crystal & space group & system & method & remark & result \\
\hline
pseudobrookite MgTi$_2$O$_5$ & - & shear strain of +5.4% between the [010] and [100] directions & PBEsol & - & E(ε) − E(0) 5.276 meV/atom; shear stress τ 2.772 GPa \\
trigonal HfVMo$_2$N$_4$ & P3m1, no. 156 & biaxially strained by -0.5% in the (0001) plane & SevenNet-0 (machine-learned potential) & - & E(ε) − E(0) 0.831 meV/atom; average in-plane stress (tensile positive) -2.609 GPa \\
trigonal In$_2$Al$_2$STe$_3$ & P3m1, no. 156 & biaxially strained by +2% in the (0001) plane & MACE-MPA-0+D3(BJ) (machine-learned potential) & - & E(ε) − E(0) 5.385 meV/atom; average in-plane stress (tensile positive) 1.369 GPa \\
orthorhombic BaCu$_3$O$_4$ & Cmmm, no. 65 & [100] axis strained uniaxially by -2.25% & r2SCAN & doubtful: the cells may be in different spin or electronic states, so their differences needn't come from the stated change & E(ε) − E(0) 8.002 meV/atom; axial stress under uniaxial loading (tensile positive) -5.394 GPa \\
monoclinic Bi$_2$InO$_4$F & C2/m, no. 12 & biaxially strained by +0.8% in the (001) plane & MACE-MPA-0 (machine-learned potential) & - & E(ε) − E(0) 0.931 meV/atom; average in-plane stress (tensile positive) 1.259 GPa \\
rhombohedral Bi & R-3m & +1% biaxial strain in the (10-10) plane & PET-OMAD-S (machine-learned potential) & - & E(ε) − E(0) 1.022 meV/atom; average in-plane stress (tensile positive) 0.474 GPa \\
UBi2O6 & P-3m1 & +1.5% biaxial strain in the (0001) plane, other dimensions held & r2SCAN & - & E(ε) − E(0) 7.025 meV/atom; average in-plane stress (tensile positive) 5.207 GPa \\